the gas-phase reaction MoCp(allyl)(CO)2 → Mo(allyl)(CO)2 + Cp was studied in PBE0-D3(BJ), where its shortest Mo-C distance to the leaving ligand in the reactant equals 2.303 Å, its longest Mo-C distance to the leaving ligand in the reactant equals 2.394 Å, its total Wiberg-Mayer bond order to the leaving ligand equals 1.21, its Bader charge on the leaving ligand in the reactant equals -0.35 e and its electronic dissociation energy to unrelaxed fragments equals 553 kJ/mol.